Computed values

α-cristobalite SiO2(101) with 4.9 single silanols per nm², band of the Si-O stretch of OH bonded to Al and Si (one mode per cell) at the reacting site after the step O-SiMe3* + Al2Me6 → O-Al2Me5* + SiMe4 (earlier: SiMe3(NMe2) binds at O-H and loses NMe2 as HNMe2), 1.6 nm² cell by rev-vdW-DF2 (remark: not checked against measurements; the product may have lower forms) => infrared intensity per cell for polarization perpendicular to the surface 41 km/mol